First-principles data

r2SCAN ΔSCF run on amorphous InGaZnO4 cooled from the melt at 270 K/ps, Ga atom (neighbours O at 1.80, 1.81 and 1.84 Å; H at 1.70 Å; nearest metal Zn at 3.02 Å; 1.7 Å from the defect) at an O vacancy holding one H (charge -1; as H on metal; the missing O was bonded to 1 In, 1 Ga and 2 Zn; nearest metals Ga at 1.9 Å, Zn at 2.1 Å, In at 2.3 Å, Ga at 2.4 Å and Zn at 2.5 Å) (remark: not checked against measurements; a learned potential made the glass; metals trap two of the electrons, and in HSE06 such forms are almost never as stable as charge +1; without the cell's charged background, about 0.2 eV higher per unit of positive charge) finished: gallium 2p core-level binding energy minus its mean value in the film without defects = -0.16 eV